1. WVO4 (Cmmm), at 8 GPa: SCAN near-Fermi-level density of states (DOS, window half-width ≈ 0.2 eV) 0.532 states/eV per atom
2. MgGaAlSe4 (I-4), at 2 GPa: DFT-PBEsol softest optical mode frequency at q = 0 (negative if unstable) 78.15 cm-1, ε∞ (isotropic average) 6.489, long-wavelength index of refraction (isotropic average) 2.547, birefringence (ne − no) 0.044